Simulation summary

W(110) (clean surface), reaction SiH2(NEt2)2 → SiH(NEt2)2* + H* (SiH2(NEt2)2 = bis(diethylamino)silane) at a full inhibitor layer of butanethiol (bound by BuSH → C4H9* + S* + ½ H2; 2.7 per nm²), less one molecule per cell,, in-plane cell area 1.48 nm² / r2SCAN+rVV10 (remark: an unconfirmed saddle) / r‡(Si–H) for the reacting atoms: 2.03 Å / r‡(Si–W) for the reacting atoms: 2.49 Å / r‡(H–W) for the reacting atoms: 1.79 Å